DFT results

| crystal | symmetry | functional | remark | net moment [μB per atom] |
|---|---|---|---|---|
| PdNiMnSe6 | P312, #149 | PBEsol | not the ground state | 0.3 |